Computed values

compound & symmetry & system & functional & remark & result \\
\hline
Mn₄HgPb & P6̄m2 & - & MACE-MPA-0 (machine-learned potential) & not the ground state & modulus of rigidity (Hill average) 16.70 GPa; VRH-averaged elastic modulus E 46.40 GPa; c11 100.5 GPa; c12 91.14 GPa; c13 25.04 GPa; c33 146.7 GPa \\
HgV₃O₇ & R3̄ & - & DFT (r2SCAN) & - & net magnetization 0.0 μB/atom \\
Ba₂SnTiO₆ & P4mm & relaxed from Pm & DFT (LDA) & doubtful: it includes the strain energy of another functional's geometry & E_f -3.0 eV/atom \\
Fe₃NiB₂ & Fmm2 & biaxial ε∥ = +2%, (001) plane & DFT (PBEsol) & - & theoretical band gap 0.0 eV \\
KBa₂Ta₃O₉ & P3̄m1 & - & WC & - & volume 13 A^3/atom \\
KBiO2 & P4mm & - & r2SCAN+D4 & - & theoretical smallest valence-to-conduction band gap at the same k-point 1.567 eV \\
chalcopyrite LiInTe2 & I-42d & +4.5% biaxial strain in the (001) plane & DFT (PBE) & - & volume 35 A^3/atom \\
AuHO₂ & - & sheet, uniaxially strained by -0.75% along a shortest lattice vector & PBE0@PBE & - & theoretical band gap 3.8 eV \\